First-principles data

[r2SCAN with HSE06 band edges] orthorhombic ordered Sr0.5Ca1.5Ge (Pmc21), V_Ge defect, site 2a at 0 0.36 0.76 (remark: further charges may be stable): luminescence band width at 300 K for capture of a hole by the defect with charge +1 = 0.22 eV
[r2SCAN with HSE06 band edges] monoclinic La2O2(SO4) (C2/c), O_i defect: spectral width of the emission at T = 300 K (e⁻ capture, initial q = -1) = 0.84 eV
[r2SCAN+rVV10 with HSE06 band edges] hexagonal Cs2Ni3S4 (P63/mmc), N_S defect, site 4e at 0 0 0.15: luminescence band width at 300 K for capture of a hole by the defect with charge -1 = 0.28 eV
[r2SCAN with HSE06 band edges] cubic ordered Ga0.25Al0.75As (P-43m), O_As defect: luminescence band width at 300 K for capture of a hole by the defect with charge 0 = 0.40 eV